DFT results

Hf3S5Se (P3m1)
functional: PET-OMat-S+D3(BJ) (machine-learned potential)
min. optical phonon freq. at Γ (imag. as negative): 22.97 cm-1

Cs₄SeS₄ (#215)
functional: GGA-PBEsol
min. optical phonon freq. at Γ (imag. as negative): 27.29 cm-1
direction-averaged optical dielectric constant: 4.400
orientationally averaged refractive index in the long-wavelength limit: 2.098
double refraction (ne − no): 0.000